DFT results

- MoOF₄ + Si₂H₆ → MoO(SiH₃)F₃ + SiH₃F (silylation, gas phase): ωB97X-D3(BJ) Mo-Si bond length in the first product (bond formed by the reaction) 2.55 Å, Mayer bond order between the newly bonded Mo and Si atoms in the first product 0.92, Hirshfeld charge of Mo in the first product 0.92 e, new Si–F bond length in the second product 1.61 Å, MBO of the newly formed Si–F bond in product 2 1.06, charge on the silicon centre in the second product by Hirshfeld partitioning 0.43 e
- MoO₂Br₂ + SiH₂Cl₂ → MoO₂(SiHCl₂)Br + HBr (silylation, gas phase): ωB97X-D3(BJ) (remark: a species has a lower, rearranged form) Mo-Si bond length in the first product (bond formed by the reaction) 2.53 Å, Mayer bond order between the newly bonded Mo and Si atoms in the first product 0.89, Hirshfeld charge of Mo in the first product 0.74 e
- MoOCl₄ + Si₂Cl₆ → MoO(SiCl₃)Cl₃ + SiCl₄ (silylation, gas phase): ωB97X-D3(BJ) Mo-Si bond length in the first product (bond formed by the reaction) 2.57 Å, Mayer bond order between the newly bonded Mo and Si atoms in the first product 0.84, Hirshfeld charge of Mo in the first product 0.70 e, new Si–Cl bond length in the second product 2.02 Å, MBO of the newly formed Si–Cl bond in product 2 1.25, charge on the silicon centre in the second product by Hirshfeld partitioning 0.34 e
- gaseous Mo(SiMe3)F5⁺, doublet, rearranged, cation of: pentafluoro(trimethylsilyl)molybdenum: ωB97X-D3(BJ) distance between Mo and Si 3.628 Å, shortest Mo–F interatomic distance 1.776 Å